a-HfO₂ on a-Al₂O₃, interstitial H (charge +1; 0.6 Å into the amorphous HfO2 from the interface; nearest its centre are H at 0.0 Å, O at 1.0 Å and O at 1.6 Å) in a stack by PBEsol on HSE06 geometries (remark: atoms' shifts narrowly missed their lab check; one small model of the interface; includes a wider rearrangement of the stack) => initial-state O 1s binding energy shift due to the defect, for a single atom 1.0 Å from the defect centre 1.10 eV, initial-state O 1s binding energy shift due to the defect, for a single atom 1.6 Å from the defect centre 0.00 eV, initial-state Al 2p binding energy shift due to the defect, for a single atom 2.4 Å from the defect centre 0.36 eV, initial-state Hf 4f binding energy shift due to the defect, for a single atom 2.6 Å from the defect centre 0.33 eV, initial-state O 1s binding energy shift due to the defect, for a single atom 2.6 Å from the defect centre 0.24 eV, initial-state Hf 4f binding energy shift due to the defect, for a single atom 2.8 Å from the defect centre -0.11 eV
monoclinic HfO₂(1̄11) bearing 2.3 terminal OH, 2.3 bridging OH and 2.3 H₂O per nm² (hydroxylated), reaction O-H* + Si2Cl6 → O-Si(SiCl3)Cl2* + HCl (first ligand exchange; SiCl3 = trichlorosilyl), 1.31 nm² supercell by r2SCAN+rVV10 (remark: other bonds change too; the saddle covers only part of the step) => zero-point correction to the activation barrier (from an intermediate) -0.12 eV, ΔE_ZPE of the TS, referenced to infinitely separated reactants -0.03 eV
In-Ga-Zn oxide (amorphous, 2:1:3 metal atomic ratio), In atom (bonded to 6 O; 3.88 Å from the defect) at an O vacancy holding two H (charge +2; as one H on metal and a hydroxyl; the missing O was bonded to 2 In and 2 Zn; nearest metals In at 2.1 Å, In at 2.2 Å, Zn at 2.6 Å, Zn at 3.1 Å and Zn at 3.2 Å) by LAK on r2SCAN geometries (remark: such values missed their lab check, which had only other elements; a learned potential made the glass) => C_Q (e²qQ/h) of ¹¹⁵In 166 MHz
O-vacancy defect close to the Al₂O₃ (amorphous)/ZnO(112̄0) heterointerface, 2.1 Å into the amorphous Al2O3 from interface 1, total charge +2, reaction: H in the O vacancy + H on a nearby anion → the vacancy + H2 by HSE06 (remark: one path at one site in one model; only one step of a longer route, starting from an intermediate; the reactants have a lower arrangement; not checked against measurements) => ΔE‡ (forward) 0.17 eV, reaction energy, ΔE -0.23 eV
NiSi(010) surface step CH₃CHCH(ad) → CH₂CHCH(ad) + H(ad) (Ni/Si-terminated, cell edges b < a < c) by harmonic transition-state theory on rev-vdW-DF2 (remark: this method missed its lab check on barriers) => decadic logarithm of the forward rate coefficient in s⁻¹ at 200 °C 4.2, decadic logarithm of the forward rate coefficient in s⁻¹ at 300 °C 5.6, decadic logarithm of the forward rate coefficient in s⁻¹ at 400 °C 6.6, log10 of the reverse rate constant in s⁻¹ at 300 °C, per site at unit coverages 4.6
1T-hafnium(IV) sulfide (P3̄m1, No. 164), point defect Niᵢ by r2SCAN+rVV10 (remark: a lower state may be missing) => number of unpaired electrons in the +2 charge state 2, number of unpaired electrons in the 0 charge state 0.0, Ni site-projected magnetic moment inside the PAW augmentation sphere, defect charge +2 1.42 μ_B
an adlayer of CH3 on Al-terminated NiAl(100), 1.0 nm² cell by rev-vdW-DF2 => work function at a coverage of 11.0 per nm² 4.69 eV, average net Bader charge on each adsorbate at 11.0 nm^-2 -0.70 e
alpha-phase Al₂O₃ with a clean exposed (0001) plane, ordered monolayer of the carboxylic acid C12H24O2 (R-COOH → RCOO* + H*, R = undecyl, H* on a surface anion) by BEEF-vdW on rev-vdW-DF2 geometries (remark: this kind of calculation missed its lab check) => most stable coverage by energy per molecule (among 2.56, 3.41 and 5.11) 2.56 molecules/nm²
bond cleavage in WO₂Cl₂* forming WO₂Cl* + Cl* on Si-terminated tetragonal WSi₂(112) after preadsorption of 8.0 Cl atoms nm⁻², surface cell area 1.24 nm² by harmonic transition-state theory on RPBE//rev-vdW-DF2 (remark: the surface itself rearranges; the layer rearranges into a higher form than its reference, and a lower one may exist; an adsorbed state may be short-lived; the layer has a lower arrangement that the search missed; the saddle has no imaginary mode on a rigid slab; may include a further rebuilding of the surface; may be too fast, as any rise to the separated fragments isn't counted; the reactant is unbound in this method, so this means little) => decadic logarithm of the forward rate coefficient in s⁻¹ at 200 °C 10.8, decadic logarithm of the forward rate coefficient in s⁻¹ at 300 °C 11.1, decadic logarithm of the forward rate coefficient in s⁻¹ at 400 °C 11.3
gaseous TeH(NHMe), name: hydrido(methylamido)tellurium by G0W0@ωB97X-D3(BJ)//ωB97X-D3(BJ) => BE of occupied level 1 (levels counted from the highest, degeneracies grouped) 8.4 eV
HfO₂/SiO₂ dielectric stack on the (001) surface of Si₀.₇₅Ge₀.₂₅ constrained in plane to the Si lattice constant, O atom (bonded to 1 H at 0.98 Å, 1 Si at 1.70 Å and 1 Hf at 2.19 Å; bonded to the added H; 2.3 Å into the amorphous SiO2 from the SiO2/HfO2 interface nearest the channel's lower face) at interstitial H (charge +1; 2.8 Å into the amorphous SiO2 from the SiO2/HfO2 interface nearest the channel's lower face) in a stack by PBEsol ΔSCF on HSE06 geometries (remark: atoms' shifts narrowly missed their lab check; one small model of the interface; the alloy is an ordered stand-in) => O 1s core-level shift (CLS) referenced to the same atom in the defect-free cell 2.85 eV, initial-state part of the defect-induced O 1s BE shift (same atom, with vs. without the defect) 2.23 eV, core-hole screening contribution to the O 1s shift with respect to the same atom in the absence of the defect 0.62 eV
Al(CH₃)₂Cl* → Al(CH₃)₂* + Cl* on Al-terminated Al₃Ta(110) with 17.2 Al/nm² preadsorbed, surface cell area 1.4 nm² by harmonic transition-state theory on optB88-vdW//rev-vdW-DF2 (remark: the same calculation in rev-vdW-DF2 missed its lab check on clean surfaces' barriers) => decadic logarithm of the forward rate coefficient in s⁻¹ at 200 °C 9.8, decadic logarithm of the forward rate coefficient in s⁻¹ at 300 °C 10.2, decadic logarithm of the forward rate coefficient in s⁻¹ at 400 °C 10.5, log10 of the reverse rate constant in s⁻¹ at 300 °C, per site at unit coverages 11.8, log10 of the reactive uptake coefficient per gas-surface collision at T = 300 °C 0.0
cubic calcium difluoride, V_Ca-Y_Ca associate, most stable geometry for each charge state by r2SCAN (remark: not checked against measurements) => lowest principal value of the elastic dipole tensor for q = -1, E_F = E_VBM (positive = expansive) 5.4 eV, middle principal elastic dipole moment at charge -1, Fermi level at VBM (sign convention: positive expands the crystal) 5.5 eV, most positive principal value of the elastic dipole tensor for charge state -1, Fermi level pinned at the VBM (positive for an expansive defect) 5.9 eV
2H polytype of WS₂ (P63/mmc) with tellurium replacing 6.25% of the sulfur (2.3×10²¹ dopant atoms per cm³), layered bulk crystal, periodic neutral dopants, pristine r2SCAN+rVV10 cell, no SOC by TASK on r2SCAN+rVV10 geometries (remark: not checked against measurements) => rms electron–defect scattering matrix element of the dopant multiplied by supercell volume Ω, for q = 1.14 Å⁻¹ at 0.01 eV from the conduction band edge 14 eV Å³
zinc-blende InP (F-43m), In on P's site, net spin 3 μB at charge +1 and 2 μB at charge 0 by HISS + one-dimensional multiphonon theory with HSE06 coupling (remark: from an extrapolated curve; other routes probably dominate; depends on where the coupling is taken; such values missed their lab check badly, and real capture can be far faster) => electron capture cross section by direct multiphonon emission at 300 K for the defect in charge state +1 1.8e-20 cm²
amorphous In-Ga oxide (In:Ga = 3:1), In atom (with a share of the trapped electrons; neighbours O at 2.13, 2.14 and 2.24 Å; nearest metal In at 2.78 Å; 1.3 Å from the defect) at an O vacancy with one H 2.3 Å away (charge -1; as H on metal; the missing O was bonded to 3 In; the metals nearest to the vacant site are In at 1.3 Å, In at 2.0 Å, In at 2.5 Å, In at 3.7 Å and In at 3.8 Å) by LAK on r2SCAN geometries (remark: such values missed their lab check, which had only other elements; a learned potential made the glass; the structure isn't a minimum in HSE06; it may ionize in a larger cell; metals trap two of the electrons, and in HSE06 such forms are almost never as stable as charge +1) => C_Q (e²qQ/h) of ¹¹⁵In 271 MHz, asymmetry parameter η of the electric field gradient tensor 0.67